Calculated properties

Crystal, Space group, System, Theory, ΔE_sub [eV]
WSTe, -, "In substituting for W (In_{W}) (6-fold site) in a sheet, 1 in 12", r²SCAN+D3(BJ), 2.9
ordered Sn0.125Ge0.4375Si0.4375, Pm, "Al substituting for Sn (Al_{Sn}) (next to 3 Ge and 1 Si), 1 in 4", BEEF-vdW, -0.2